## gas-phase ligand-exchange TS for InH(CH3)2 + SiH4 → InH2(CH3) + SiH3CH3, along the singlet reaction coordinate
ωB97X-D3(BJ) results
breaking indium–carbon bond distance: 2.37 Å
order of the breaking indium-carbon bond from Mayer analysis: 0.44
breaking silicon–hydrogen bond distance: 1.69 Å
order of the breaking silicon-hydrogen bond from Mayer analysis: 0.51
length of the forming In–H bond: 1.85 Å
Mayer bond order of the developing indium–hydrogen bond: 0.40